| Compound | Case | Functional | Remark | Vertical (0 → -1) level relative to the valence band maximum of 4H-SiC [eV] | Relaxation energy after the vertical transition from charge 0 to -1 [eV] | Vertical (-1 → 0) level relative to the valence band maximum of 4H-SiC [eV] | Relaxation energy after the vertical transition from charge -1 to 0 [eV] | ΔQ between the relaxed geometries of charge states 0 and -1 [amu^½ Å] |
|---|---|---|---|---|---|---|---|---|
| Si vacancy near the interface of SiO2 on 4H-SiC(11-20) | interface 2, 3.8 Å deep in SiC (4H polytype), site with C coordination number 4 | HSE06 | one site in one model; the defect moves or rebonds away from this site; this method missed its lab check; includes rebonding | 2.97 | 0.90 | 1.02 | 1.06 | 9.7 |